According to r2SCAN+rVV10, BaGeP [Pmma] has a plasma frequency of 3.69 eV, a rms Fermi velocity of 6.48 ×10⁵ m/s, a resistivity times mean free path of 24.9 ×10⁻¹⁶ Ω m², a lowest plasma frequency of 2.50 eV, a highest plasma frequency of 4.62 eV and a resistivity times mean free path along best axis of 18.9 ×10⁻¹⁶ Ω m².

At the r²SCAN level, Au5F21Ho2 [P-1] shows an electrons per atom (filled shells, Ho 5d) of 0.9, a band centre from the valence band top (filled shells, Ho 5d) of -3.87 eV, an electrons per atom (filled shells, Au 5d) of 8.6, a band centre from the valence band top (filled shells, Au 5d) of -2.74 eV, an electrons per atom (filled shells, F 2p) of 5.5 and a band centre from the valence band top (filled shells, F 2p) of -2.86 eV.